DFT results

Crystal, Space group, Case, Method, Remark, Result
Mg2ZnNiO4, Cmmm, -, r²SCAN, not the ground state, G_Hill 109.6 GPa; polycrystalline Young's modulus (Hill) 274.6 GPa; largest atomic spin magnetic moment 1.652 μB; alloy formation enthalpy from the Cmmm parent compounds Mg3NiO4 and Zn3NiO4 -5.239 meV per atom; ν_VRH 0.253; longitudinal sound speed in the polycrystalline material 7.935 km s⁻¹
SnGe5SSe5, Pm, "Te_Se defect (site 5 of 5), 1 in 10", r²SCAN, -, substitution energy E_sub 0.3 eV
Zr2TiS6, P-3m1, "neutral Va_Ti defect, 36-atom cell", HSE06+D3(BJ), doubtful, M_tot per cell 0.500 μB; largest atomic spin magnetic moment 0.080 μB
CrNiN2, I-42d, "(110) facet, 4.5 Å film", DFT-LDA, -, net spin moment 0.1 μ_B/atom
NaBa3IrO6, R-3c, "neutral Va_Ba defect, 44-atom cell, from the pure elements", HSE, doubtful: it includes the strain energy of another functional's geometry, E_form 5.6 eV
Ir8Rh, I4/mmm, "(100) surface, 12.2 Å film", HSE, -, computed bandgap 0.0 eV
K2AgCoH6, P-3m1, "(11-20) facet, 8.4 Å film", r²SCAN+rVV10, -, surface energy σ 0.5 J m-2
Cd6S4SeTe, P1, -, r²SCAN+D4, -, computed width of the largest electronic gap close to EF 0.781 eV; computed E_LUMO − E_HOMO 0.781 eV
InAl5N4As2, R3, "neutral Va_As defect (next to 3 Al and 1 In), 48-atom cell", DD-RSH-CAM, -, computed width of the largest electronic gap close to EF 1.464 eV; computed E_LUMO − E_HOMO 1.464 eV; M_tot per cell 1 μB; largest atomic spin magnetic moment 0.275 μB
CdZn2Te3, Imm2, -, bond-order (force field), -, lowest Γ-point phonon frequency excluding acoustic modes (imaginary reported as negative) 72.97 1/cm
tetragonal Pt3Al, P4/mbm, "Ag_Al defect, 1 in 8", PET-MAD-S 1.6 (machine-learned potential), doubtful, substitution energy E_sub 3.3 eV
ZnCrAlS4, Imma, "neutral Va_S defect (next to 1 Al, 2 Cr and 1 Zn), 28-atom cell", PBEsol+SOC, -, M_tot per cell 12 μB; largest atomic spin magnetic moment 2.928 μB; maximum absolute site-resolved orbital moment m_orb 0.022 μB
ZrTi2Sn2S10, C2/m, "sheet, 1 layer", HSE06+D3(BJ), -, computed min. direct gap 1.809 eV; hole effective mass (harmonic mean over directions) 0.418 m_e
Pd3AuBi2Sb6, R-3, -, PET-OMat-S (machine-learned potential), without LO-TO splitting, highest optical phonon frequency at Γ 166 1/cm
Ca2IrO4, Cmmm, "neutral O vacancy (4-fold site), 28-atom cell, from the pure elements", vdW-DF2, doubtful: it includes the strain energy of another functional's geometry, E_form 3.3 eV
ScZr2Al, P4/mmm, -, r²SCAN, -, electronic density of states near the Fermi level (within about 0.4 eV) 0.916 states/eV per atom